Calculated properties

Mn2SeTe [P4mm], sheet, 2 layers
functional: rev-vdW-DF2
nearest-neighbor distance averaged over all atoms: 2.422 angstrom
thickness between the outermost atoms: 9.436 angstrom
average layer spacing d_avg: 6.097 angstrom

SnSb2S2Te2 [R-3m, No. 166]
functional: r²SCAN
a-axis length: 4.161 angstrom
unit-cell parameter c: 38.03 angstrom

B2 AuZn, neutral zinc on the gold site (Zn_Au), Zn-rich limit, 32-atom supercell
functional: r²SCAN
energy of formation: 0.0 eV

TaW [C2/m], (100) surface, 6.4 Å film
functional: EAM (force field)
surface energy σ: 2.7 J m-2

ScTaC2 [R-3m, No. 166]
functional: GGA-PBEsol
lowest optical phonon frequency at Γ (imaginary shown as negative): 193.3 cm⁻¹

Nb2MoN3 [P-6m2, No. 187]
functional: GGA-PBEsol
remark: doubtful
electronic density of states near the Fermi level (within about 0.4 eV): 0.314 states/eV per atom

Mg3ZnO4 [Pm-3m, No. 221], neutral vacancy on the oxygen sublattice (V_O) (next to 6 Mg), vs. pure elements, 32 atoms/cell
functional: MACE-MPA-0 (machine-learned potential)
energy of formation: 7.5 eV

K2RbAu3Sb2 [R3m]
functional: GGA-PBEsol
remark: doubtful
average ε∞: 10.52
n_avg (long-wavelength limit, mean over directions): 3.244

Ag3Cr3Se2STe3 [Cm, No. 8]
functional: LDA
ρ_calc: 6.958 g/cc
nearest-neighbor distance averaged over all atoms: 2.504 angstrom
a-axis length: 6.435 angstrom
b-axis lattice constant: 11.13 angstrom
unit-cell parameter c: 7.338 angstrom
β (conventional cell): 107.1 deg

Y2Ga3Al3N8 [Pm]
functional: GGA-PBEsol
avg. distance from Y to its 4 NNs: 2.177 angstrom

Sb2Te3 [Immm], neutral Te vacancy (site 1 of 4), 30-atom cell, Te-rich
functional: LDA
remark: doubtful: it includes the strain energy of another functional's geometry
energy of formation: 1.1 eV

YAgGe [P31m, No. 157], gallium on the germanium site (Ga_Ge) (next to 3 Ag and 6 Y), 1 out of 9
functional: r²SCAN
remark: doubtful: it includes the strain energy of another functional's geometry
energy of substitution: 0.6 eV